DFT results

According to r2SCAN meta-GGA, Zr12In3Ga [P4/mmm] has an electrons per atom (filled shells, Ga 4s) of 1.1, a band centre from the Fermi level (filled shells, Ga 4s) of -6.74 eV, an electrons per atom (filled shells, Ga 4p) of 2.5 and a band centre from the Fermi level (filled shells, Ga 4p) of -2.33 eV. At the r2SCAN meta-GGA level, orthorhombic ordered TiGe0.5Si0.5 [No. 38] shows an electrons per atom (filled shells, Si 3p) of 3.0 and a band centre from the Fermi level (filled shells, Si 3p) of -3.96 eV.